Simulation summary

crystal; space group; functional; remark; net spin moment [Bohr magnetons per atom]
Bi2Mn2S5; R-3m; DFT (r2SCAN); -; 0.0
K2MnSiO5; P21; r2SCAN+U; -; 0.0
K3P7; R3m; DFT (r2SCAN); -; 0.0
Rb5K5Cd3O8; Cm; DFT (r2SCAN); -; 0.0
Ba2OTe2; Immm; DFT (PBE); -; 0.0
Rb2VF6; I4/mmm; DFT (PBE); -; 0.1
PbEuSe2; R-3m; r2SCAN+rVV10; the magnetic order is undecided; 1.8
C2N2Se3; Pnma; r2SCAN+D4; -; 0.0
manganese metavanadate (MnV2O6); C222; DFT (r2SCAN); -; 0.0
Ca4PtSb2; P4/mmm; DFT (PBE); -; 0.0
Rb4PdZnSb2; C2/m; DFT (r2SCAN); -; 0.0
RbOH·2H2O; I4mm; r2SCAN+D3; -; 0.0
MnCr3O6; Ibca; DFT (r2SCAN); -; 0.7
CaTc2; P63/mmc; DFT (r2SCAN); -; 0.0
KBiHf2O6; P21/m; DFT (PBE); -; 0.0
SrAgAl2Si; I4mm; DFT (PBE); -; 0.0